{"formula": "In2TeS2", "sg": "Cmc2_1", "xc": "r2SCAN+rVV10", "shear modulus [GPa]": 12, "Young's modulus [GPa]": 31}
{"formula": "CaY2S2F4", "sg": "I4/mmm", "xc": "DFT (r2SCAN)", "magnetization M [Bohr magnetons per atom]": 0.00}
{"formula": "K2O7Cl", "sg": "Pmn2_1", "xc": "DFT (r2SCAN)", "remark": "the magnetic order is undecided", "highest magnetic moment on any atom [Bohr magnetons]": 0.30, "volume magnetization μ_0M [T]": 0.07, "energy of the lowest non-ferromagnetic order relative to the ferromagnetic state [meV per magnetic atom]": 0.0}
{"formula": "Co4NaS5", "sg": "R-3m", "case": "double counting: fixed, kelvin: 600", "xc": "PBEsol+DMFT at 600 K with a fixed double counting, paramagnetic", "DMFT spectral gap in the paramagnetic state [eV]": 0.0, "m*/m_band (DMFT)": 2.5, "DMFT electronic specific heat coefficient per formula unit [mJ/(mol K²)]": 58.8, "maximum persistent local moment μ_loc (one Cartesian component, paramagnetic DMFT) [Bohr magnetons]": 1.3, "max. local √⟨m_z²⟩ (DMFT) [Bohr magnetons]": 1.84}
{"formula": "HgAgCs2F6", "sg": "P4_2/mnm", "xc": "DFT (r2SCAN)", "highest magnetic moment on any atom [Bohr magnetons]": 0.52, "volume magnetization μ_0M [T]": 0.00, "energy of the lowest non-ferromagnetic order relative to the ferromagnetic state [meV per magnetic atom]": -1}
{"formula": "CsTlSn2Se6", "sg": "P-31m", "xc": "HSEsol", "enthalpy of formation [eV atom⁻¹]": -0.56}
{"formula": "RePtF6", "sg": "C2/m", "xc": "DFT (r2SCAN)", "theoretical electronic band gap [eV]": 1.11}
{"formula": "WMnMg2O6", "sg": "P2_1/c", "xc": "r2SCAN+U", "highest magnetic moment on any atom [Bohr magnetons]": 4.06, "volume magnetization μ_0M [T]": 0.00, "energy of the lowest non-ferromagnetic order relative to the ferromagnetic state [meV per magnetic atom]": -4}
{"formula": "AcTlSe2", "sg": "P6_3/mmc", "xc": "r2SCANh", "cell volume per atom [Å³ per atom]": 34.7}
{"formula": "ZnCdS2", "sg": "I-42d", "xc": "DFT (r2SCAN)", "theoretical electronic band gap [eV]": 1.98}
{"formula": "CsKFe2S4", "sg": "P2/c", "xc": "DFT (r2SCAN)", "crystal density [g/cm^3]": 3.11, "decomposition energy (negative if stable) [meV per atom]": 4, "atomisation energy per atom [eV atom⁻¹]": 3.90}
{"formula": "β-Ag3SBr", "xc": "r2SCAN+rVV10", "crystal density [g/cm^3]": 6.39, "decomposition energy (negative if stable) [meV per atom]": 74, "atomisation energy per atom [eV atom⁻¹]": 2.98}